DFT results

1. near-interfacial H_i defect in an a-ZrO2/a-Al2O3 stack, 4.7 Å deep in the amorphous Al2O3 measured from interface #2, number of bonds: 1 to O for charge +1 e, 2 to Al for charge -1 e: r2SCAN (remark: one site in one model; shallow levels aren't counted; its depth differs with its charge) equilibrium trap charge state with E_F at E_v of a-ZrO2 1 e, defect charge state with the Fermi level at the conduction band edge of amorphous ZrO2 -1 e